Simulation summary

Crystal	Case	Functional	Remark	Result
pristine W(110)	reaction Hf(NMe2)4 → C8H23HfN4* + H* (by C-H scission; Hf(NMe2)4 = tetrakis(dimethylamido)hafnium) at a full inhibitor layer of trichloro(propyl)silane (bound by Si(nPr)Cl3 → SiC3H7* + 3 Cl*; 1.3 per nm²), 1.48 nm² cell, gas at 10 Pa	transition-state theory on optB88-vdW//r2SCAN+rVV10	not checked against measurements; assumes that the H is carried off; the inhibitors move aside, over an unknown barrier; with estimated vibrations	log10 of the net rate per site in s⁻¹ at 150 °C, ignoring competing reactions 0.8; log10 of the net rate per site in s⁻¹ at 250 °C, ignoring competing reactions -0.6; log10 of the net rate per site in s⁻¹ at 350 °C, ignoring competing reactions -1.6
amorphous SiO2 with 4.1 OH per nm²	reaction MoF6 → MoF5* + F* at a full inhibitor layer of (dimethylamino)trimethylsilane (bound by SiMe3(NMe2) + H* → SiC3H9* + C2H7N; 2.8 per nm²), less one molecule per cell,, 1.45 nm² cell, gas at 10 Pa	transition-state theory on rev-vdW-DF2//r2SCAN+rVV10	not checked against measurements; an unconfirmed saddle; one patch of a glass that a learned potential made; the product can fall back, so it assumes a further step that takes 1 s; the slab has a lower form; with estimated vibrations	log10 of the net rate per site in s⁻¹ at 250 °C, ignoring competing reactions -8.9; log10 of the net rate per site in s⁻¹ at 400 °C, ignoring competing reactions -9.9; log10 of the net rate per site in s⁻¹ at 550 °C, ignoring competing reactions -10.5
amorphous Al2O3 with 7.2 OH per nm²	reaction O-[C4H12NSi]* + HfCl4 → O-HfCl3* + [C4H12NSi]Cl at a full inhibitor layer of bis(dimethylamino)dimethylsilane (bound by SiMe2(NMe2)2 + H* → SiC4H12N* + C2H7N; 1.8 per nm²), less one molecule per cell,, 1.11 nm² cell, gas at 10 Pa	transition-state theory on HSE06-D3(BJ)//r2SCAN+rVV10	not checked against measurements; an unconfirmed saddle; one patch of a glass that a learned potential made; the slab has a lower form; with estimated vibrations	log10 of the net rate per site in s⁻¹ at 150 °C, ignoring competing reactions -20.2; log10 of the net rate per site in s⁻¹ at 250 °C, ignoring competing reactions -13.8; log10 of the net rate per site in s⁻¹ at 350 °C, ignoring competing reactions -9.5
bare Ru(0001)	reaction AlMe3 → C3H8Al* + H* (by C-H scission; AlMe3 = trimethylaluminium) at a full inhibitor layer of acetic acid (bound by AcOH → C2H3O2* + ½ H2; 7.6 per nm²), less one molecule per cell,, 1.57 nm² cell, gas at 10 Pa	transition-state theory on optB88-vdW//r2SCAN+rVV10	not checked against measurements; an unconfirmed saddle; assumes that the H is carried off; the inhibitors move aside, over an unknown barrier; with estimated vibrations	log10 of the net rate per site in s⁻¹ at 150 °C, ignoring competing reactions 1.2; log10 of the net rate per site in s⁻¹ at 250 °C, ignoring competing reactions 0.7; log10 of the net rate per site in s⁻¹ at 350 °C, ignoring competing reactions 0.4